Calculated properties

Calculations on interstitial H in amorphous InGaZnO4 (cooled at 270 K/ps) (mean over sites) with HISS (remark: a learned potential made the glass; not checked against measurements) yield a minimum activation energy for a single proton jump to another O, charge state +1 of 0.73 eV.